r2SCAN+rVV10 gives vacancy-ordered double perovskite Rb₂TeCl₆ (Fm3̄m) a calculated spin-orbit-corrected direct band-gap energy of 2.82 eV. DFT (r2SCAN) predicts that Y₂PdAl (P4/mmm) has a spectral reflectance R(λ) at 450 nm of 40 %, a spectral reflectance R(λ) at 550 nm of 47 %, a spectral reflectance R(λ) at 633 nm of 49 % and a spectral reflectance R(λ) at 650 nm of 49 %. r2SCAN+rVV10 shifted to the HSE06 gap predicts that C10H14CuN2O6Se (P-1) has an energy at which direct absorption first reaches 1 per micrometre of 3.46 eV, a calculated onset–gap separation (E_onset − E_gap) of 0.01 eV, an energy at which direct absorption first reaches 10 per micrometre of 4.64 eV, a linear absorption coefficient (direct transitions, 589 nm) of 0.00 per μm and a η_max of an ideal 0.5 μm thick solar cell (direct transitions only) of 0.4 %. DFT (r2SCAN) predicts that PtAlTaO6 (P42nm) has a first-order pressure coefficient of the electronic gap of 12.7 meV/GPa, a calculated volume deformation potential of the band gap a_V of -3.13 eV, a calculated logarithmic volume derivative of the minimum direct bandgap of -2.84 eV and a bulk modulus under hydrostatic loading of 247 GPa. DFT (r2SCAN) predicts that U2PN2 (P-3m1) has a net magnetic moment μ of 0.60 Bohr magnetons per atom. r2SCAN+rVV10 predicts that KLiTcBr₆ (P3̄1c) has a V/N of 30.7 Å³/atom. DFT (r2SCAN) gives WRu₄Ga₃ (R3̄m) a ρ × λ (worst axis) of 26.1 ×10⁻¹⁶ Ω m². DFT (r2SCAN) predicts that La₃PtN (Pnma) has a 5d orbital population per La atom (occupied states) of 1.9, an occupied La 5d band center relative to the Fermi level of -2.10 eV, a 4f orbital population per La atom (occupied states) of 0.2, an occupied La 4f band center relative to the Fermi level of -2.26 eV, a 5d orbital population per Pt atom (occupied states) of 8.8 and an occupied Pt 5d band center relative to the Fermi level of -3.44 eV. DFT (r2SCAN) gives Hf₄AuZn₃ (Pmm2) a L* of 73, a CIELAB a* of 4, a CIE 1976 b* coordinate of 5 and a chroma C* of 6. r2SCAN+rVV10 gives Ba₂ZnSnS₅ (Cmc2₁) a formation energy from the elements of -1.50 eV per atom. DFT (r2SCAN) gives Rb2PbCl4 (Pbam) an electronic band gap at the r2SCAN level without SOC of 3.65 eV. DFT (r2SCAN) predicts that La₂RhIn (Cmcm) has a 5d orbital population per La atom (occupied states) of 2.1, an occupied La 5d band center relative to the Fermi level of -1.90 eV, a 4f orbital population per La atom (occupied states) of 0.2, an occupied La 4f band center relative to the Fermi level of -1.82 eV, a 4d orbital population per Rh atom (occupied states) of 8.3 and an occupied Rh 4d band center relative to the Fermi level of -2.61 eV. DFT (r2SCAN) gives NiPd₆Zn₂ (P4₂/mnm) a net magnetic moment μ of 0.14 Bohr magnetons per atom. DFT (r2SCAN) predicts that Rh₃Sb (Pm3̄m) has a bulk modulus of 227 GPa. r2SCAN+rVV10 shifted to the HSE06 gap gives CuC₁₀N₄H₄S₄Cl₂ (P1̄) a calculated onset–gap separation (E_onset − E_gap) of 0.04 eV, an energy at which direct absorption first reaches 10 per micrometre of 2.79 eV, a linear absorption coefficient (direct transitions, 589 nm) of 0.00 per μm and a η_max of an ideal 0.5 μm thick solar cell (direct transitions only) of 16.6 %. r2SCAN+rVV10 predicts that C₁₅H₁₂Ag₂N₄O₆S (P1̄) has a density-of-states mass m_d* for holes of 9.4 m_e, an effective density of states in the valence band at 300 K of 7.3e+20 cm⁻³ and an energy offset between the first and second valence bands of 0.09 eV.